DFT results

Formula & Symmetry & Case & Functional & Remark & Result & measured \\
\hline
CuGaSn & F-43m & - & HSE06 hybrid DFT & doubtful: it includes the strain energy of another functional's geometry & formation energy -0.01 eV per atom & - \\
TiCo4Ag3 & I4/mmm & - & SOGGA & - & volume 13.1 Å³ per atom & - \\
cobalt digermanide (CoGe₂) & Pnnm, No. 58 & on the lattice of IrGe2 & r2SCAN meta-GGA & - & net magnetic moment 0.31 μB per atom & - \\
Pd₂In₃ & P3̄m1, No. 164 & -1% uniaxial strain along [11-20] & HISS & - & lowest optical phonon at the zone centre (negative if imaginary) 90.29 cm⁻¹ & - \\
CaBiS₂Br & C2/m, No. 12 & - & rev-vdW-DF2 & without LO-TO splitting & highest zone-center phonon frequency 293 cm⁻¹ & - \\
SnZn3Se4 & R3m & - & DFT (PBEsol) & - & formation energy -0.51 eV per atom & - \\
2-manganese tetraphosphide & - & +2% biaxial strain in the (010) plane & DD-RSH-CAM & - & calculated smallest direct gap 2.083 eV & unstrained MnP4 (monoclinic 8-layer (8L), C2/c): band gap = 0.28 eV (single crystal, thermal gap, twice the resistivity activation energy, resistivity vs temperature) \\
Cd₅ZnSe₃STe₂ & Cm, No. 8 & - & DFT (PBEsol) & - & volume 28.4 Å³ per atom & - \\
CaSc2HfO6 & R-3 & - & GW (G0W0@PBEsol) & - & calculated smallest direct gap 6.675 eV & - \\
LaAg₂Al₂ & I4/mmm, No. 139 & - & r2SCAN meta-GGA & - & density 6.308 g/cm³; mean distance to the nearest neighbour 2.769 Å; lattice constant a 4.533 Å; lattice constant c 10.47 Å; mean distance from the Al site to its 5 nearest neighbours 2.617 Å & - \\
pyrite-type SiN₂ & - & -2% uniaxial strain along [111] & GFN1-xTB (tight binding) & - & energy relative to the unstrained cell 6.168 meV/atom; uniaxial stress, positive in tension -12.89 GPa & - \\
HfNbZn₆ & P4/mmm, No. 123 & - & optB86b-vdW & - & volume 15.5 Å³ per atom & - \\
Ti2AlC & R-3m & - & DFT-LDA & - & density of states within about 0.2 eV of the Fermi level 0.378 states/eV per atom; mean Fermi velocity 3.862 10⁵ m/s & - \\
Ag₂GeS₂Te & Cmc2₁, No. 36 & +4.5% shear strain between [010] and [001] & HISS & without LO-TO splitting & highest zone-center phonon frequency 428 cm⁻¹ & - \\
Ba2Sb2O5 & P21/c & - & r2SCAN meta-GGA & - & volume 18.0 Å³ per atom & - \\
CaPtN & P4/mmm, No. 123 & - & optB88-vdW & - & density of states within about 0.2 eV of the Fermi level 0.363 states/eV per atom; mean Fermi velocity 7.012 10⁵ m/s; shear modulus (Hill average) 57.35 GPa; Young's modulus (Hill average) 147.2 GPa; elastic constant C11 137.5 GPa; elastic constant C12 56.61 GPa & - \\